Calculated properties

[HSE06 ΔSCF on r2SCAN geometries] diamond cubic Si in Fd-3m, Sn on Si's site, charge 0, atom: Si with 3 Si at 2.34 Å and 1 Sn at 2.53 Å, 2.5 Å from the defect (remark: such values missed their lab check; one k-point can split like atoms by about 0.3 eV; the frozen core may make Si's shifts 10 to 20% too large): Si 2p core-level shift relative to the perfect crystal = -0.16 eV
[HSE06 ΔSCF] structural model 4 of SiO2 on (001)-oriented Si, Si atom (bonded to 3 Si at 2.33 to 2.36 Å; 0.0 Å from the defect's centre; 1.1 Å into the Si from the interface) at a Si dangling bond (backed by three Si, a centre of the Pb family) (charge -1; 1.1 Å into the Si from the interface) in a stack (remark: atoms' shifts narrowly missed their lab check; one small model of the interface; the frozen core made Si's shifts 12% too large in test molecules): Si 2p core-level binding-energy shift ΔEB from the average peak position inside the pristine silicon = -1.59 eV